BiSb (#225)
functional: GGA-PBEsol
mean Fermi velocity: 7.343 10⁵ m/s
energy relative to the P2/m structure: 17.32 meV/atom

CdInLi2 (#225), P = 2 GPa
functional: LDA
remark: doubtful
mean Fermi velocity: 12.86 10⁵ m/s

InS (#186)
functional: r²SCAN
mean Fermi velocity: 4.125 10⁵ m/s
energy relative to the I4/mcm structure: 182.4 meV/atom

NiCu3 (#139), -2% [100] uniaxial strain
functional: r²SCAN
mean Fermi velocity: 5.872 10⁵ m/s
energy relative to the unstrained cell: 1.308 meV/atom
uniaxial stress, positive in tension: -1.744 GPa

L10 CuNi (#123)
functional: WC
mean Fermi velocity: 2.870 10⁵ m/s

B2 CuZr
functional: r²SCAN
mean Fermi velocity: 4.359 10⁵ m/s
spin polarisation near the Fermi level: -4.10 %
shear modulus (Hill average): 38.43 GPa
Young's modulus (Hill average): 104.6 GPa
elastic constant C11: 163.9 GPa
elastic constant C12: 105.6 GPa
experiment: CuZr (amorphous): shear modulus 28.7 GPa (ultrasonic velocity), Young's modulus 85.3 GPa (293 K)

Pt2NBr (#115), using the Pt2NI cell parameters
functional: SCAN
mean Fermi velocity: 2.210 10⁵ m/s

cubic ReO3, +2% [001] uniaxial strain
functional: r²SCAN
mean Fermi velocity: 8.595 10⁵ m/s
energy relative to the unstrained cell: 9.516 meV/atom
uniaxial stress, positive in tension: 11.57 GPa

In3Lu (#221)
functional: GGA-PBE
remark: doubtful
mean Fermi velocity: 7.631 10⁵ m/s

ZnCu3 (#221)
functional: GGA-PBE
mean Fermi velocity: 10.28 10⁵ m/s

TiTaRu2 (P4/mmm), +1% biaxial strain in the (001) plane, other dimensions held
functional: GGA-PBE
mean Fermi velocity: 2.990 10⁵ m/s

IrLi (#187)
functional: LDA (VWN)
remark: doubtful
mean Fermi velocity: 5.091 10⁵ m/s